Calculated properties

La6 Pd1 Te2 [P-62m] by r²SCAN+rVV10 => formation energy -1.00 eV/atom